Simulation summary

threefold-coordinated Ge atom bonded to two Ge and one O, close to the GeO2/Ge(001) interface, 0.9 Å into the Ge from interface 1, total charge 0, reaction: Ge-F + H2O → Ge-OH + HF / r2SCAN+rVV10 + transition-state theory with a kT/h prefactor (remark: one path at one site in one model; not checked against measurements) / decadic logarithm of the forward rate constant in 1/s, corrected for zero-point energy, at 125 °C: 3.8 / decadic logarithm of the forward rate constant in 1/s, corrected for zero-point energy, at 400 °C: 7.8 / log10 k_−1 (k_−1 in s⁻¹, reverse step, ZPE-corrected) at 125 °C: 4.4 / log10 k_−1 (k_−1 in s⁻¹, reverse step, ZPE-corrected) at 400 °C: 8.1
SiO2 on Si(001), Si dangling bond (backed by three Si, a centre of the Pb family) near the interface, 0.9 Å into the Si from interface 1, total charge 0, reaction: Si-H + H′2 → Si-H′ + HH′ / RPBE + transition-state theory with a kT/h prefactor (remark: one path at one site in one model; the same calculation in HSE06 missed its lab check) / decadic logarithm of the forward rate constant in 1/s, corrected for zero-point energy, at 125 °C: -19.1 / decadic logarithm of the forward rate constant in 1/s, corrected for zero-point energy, at 400 °C: -5.8 / log10 k_−1 (k_−1 in s⁻¹, reverse step, ZPE-corrected) at 125 °C: -16.7 / log10 k_−1 (k_−1 in s⁻¹, reverse step, ZPE-corrected) at 400 °C: -4.3
single O vacancy near where noncrystalline Al2O3 meets the (001) face of SnO, 2.7 Å into the amorphous Al2O3 from interface 1, total charge 0, reaction: the O vacancy + H2 → 2 H on its cations / HISS + transition-state theory with a kT/h prefactor (remark: one path at one site in one model; not checked against measurements) / decadic logarithm of the forward rate constant in 1/s, corrected for zero-point energy, at 125 °C: 6.3 / decadic logarithm of the forward rate constant in 1/s, corrected for zero-point energy, at 400 °C: 9.2
threefold-coordinated Si atom bonded to two Si and one O, close to the HfSiO4/Si(001) interface, 0.6 Å into the Si from interface 2, the lower (001) face of Si against HfSiO4, total charge 0, reaction: Si-F + H2O → Si-OH + HF / r2SCAN + transition-state theory with a kT/h prefactor (remark: one path at one site in one model; not checked against measurements) / decadic logarithm of the forward rate constant in 1/s, corrected for zero-point energy, at 125 °C: -10.5 / decadic logarithm of the forward rate constant in 1/s, corrected for zero-point energy, at 400 °C: -0.7 / log10 k_−1 (k_−1 in s⁻¹, reverse step, ZPE-corrected) at 125 °C: 0.6 / log10 k_−1 (k_−1 in s⁻¹, reverse step, ZPE-corrected) at 400 °C: 5.9
an O vacancy near the interface of Al2O3 on Si(001), 6.7 Å into the amorphous Al2O3 from interface 1, the upper (001) face of Si against Al2O3, total charge +1, reaction: H in the O vacancy → the vacancy + H on a nearby anion / r2SCAN + transition-state theory with a kT/h prefactor (remark: one path at one site in one model; not checked against measurements) / decadic logarithm of the forward rate constant in 1/s, corrected for zero-point energy, at 125 °C: -15.9 / decadic logarithm of the forward rate constant in 1/s, corrected for zero-point energy, at 400 °C: -3.9
threefold-coordinated Ge atom bonded to two Ge and one O, close to the Al2O3/Ge(001) interface, 0.3 Å into the Ge from interface 2, the lower (001) face of Ge against Al2O3, total charge 0, reaction: Ge-H + H2O → Ge-OH + H2 / HSE06 + transition-state theory with a kT/h prefactor (remark: one path at one site in one model; not checked against measurements) / decadic logarithm of the forward rate constant in 1/s, corrected for zero-point energy, at 125 °C: -7.4 / decadic logarithm of the forward rate constant in 1/s, corrected for zero-point energy, at 400 °C: 1.1 / log10 k_−1 (k_−1 in s⁻¹, reverse step, ZPE-corrected) at 125 °C: 3.4 / log10 k_−1 (k_−1 in s⁻¹, reverse step, ZPE-corrected) at 400 °C: 7.5
SiO2/Si0.5Ge0.5(001) strained to Si, Si dangling bond (backed by two Si and one Ge, a model of the Pb1 centre) near the interface, 1.0 Å into the Si0.5Ge0.5 from interface 1, total charge 0, reaction: Si-H → H in one of that atom's back bonds / HSE06 + transition-state theory with a kT/h prefactor (remark: one path at one site in one model; this method missed its lab check) / decadic logarithm of the forward rate constant in 1/s, corrected for zero-point energy, at 125 °C: -11.2 / decadic logarithm of the forward rate constant in 1/s, corrected for zero-point energy, at 400 °C: -1.1
a Si dangling bond (backed by three Si) near the interface of HfO2 on Si(001), 0.7 Å into the Si from interface 2, the lower (001) face of Si against HfO2, total charge 0, reaction: Si-H + H2O → Si-OH + H2 / HISS + transition-state theory with a kT/h prefactor (remark: one path at one site in one model; an end point may not be fully relaxed; more than one step, with one saddle converged; not checked against measurements) / decadic logarithm of the forward rate constant in 1/s, corrected for zero-point energy, at 125 °C: 2.3 / decadic logarithm of the forward rate constant in 1/s, corrected for zero-point energy, at 400 °C: 6.9
three-coordinated Si bonded to one Ge, one O and one Si near the interface of HfO2/SiO2 on Si0.5Ge0.5(001) biaxially strained to Si, 0.7 Å into the Si0.5Ge0.5 from interface 1, the upper (001) face of Si0.5Ge0.5 against SiO2, total charge 0, reaction: Si• + NH3 → Si-NH2 + H / HISS + transition-state theory with a kT/h prefactor (remark: one path at one site in one model; the molecule starts bonded to another atom; the released atom ends up bonded, not free; more than one step, with one saddle converged; not checked against measurements) / decadic logarithm of the forward rate constant in 1/s, corrected for zero-point energy, at 125 °C: -22.6 / decadic logarithm of the forward rate constant in 1/s, corrected for zero-point energy, at 400 °C: -7.9
near-interface Si-N bond (regular, non-defective) in Si3N4 on polar-face Al0.25Ga0.75N, 1.1 Å into the amorphous Si3N4 from interface 2, the N face, (000-1), of Al0.25Ga0.75N against Si3N4, total charge 0, reaction: Si-N + H2O → Si-OH + H-N / HSE06 + transition-state theory with a kT/h prefactor (remark: one path at one site in one model; the bonds that change differ from those named; an end point may not be fully relaxed; may include a change elsewhere in the stack; more than one step, with one saddle converged; not checked against measurements) / decadic logarithm of the forward rate constant in 1/s, corrected for zero-point energy, at 125 °C: -10.3 / decadic logarithm of the forward rate constant in 1/s, corrected for zero-point energy, at 400 °C: -0.6
a C dangling bond (backed by three Si) near the interface of SiO2 on the polar faces of 4H-SiC, 0.8 Å into the 4H-SiC from interface 2, the C face, (000-1), of 4H-SiC against SiO2, total charge 0, reaction: C• + H2S → C-SH + H / RPBE + transition-state theory with a kT/h prefactor (remark: one path at one site in one model; the bonds that change differ from those named; not checked against measurements) / decadic logarithm of the forward rate constant in 1/s, corrected for zero-point energy, at 125 °C: -13.2 / decadic logarithm of the forward rate constant in 1/s, corrected for zero-point energy, at 400 °C: -2.3
regular O atom near the interface of amorphous SiO2 on rutile SnO2(101), 0.8 Å into the amorphous SiO2 from interface 1, total charge +1, reaction: O-H → H on another O, sought towards the channel's middle / HISS + transition-state theory with a kT/h prefactor (remark: one path at one site in one model; a route with other bond changes is lower; not checked against measurements) / decadic logarithm of the forward rate constant in 1/s, corrected for zero-point energy, at 125 °C: -8.4 / decadic logarithm of the forward rate constant in 1/s, corrected for zero-point energy, at 400 °C: 0.5 / log10 k_−1 (k_−1 in s⁻¹, reverse step, ZPE-corrected) at 125 °C: 1.2 / log10 k_−1 (k_−1 in s⁻¹, reverse step, ZPE-corrected) at 400 °C: 6.2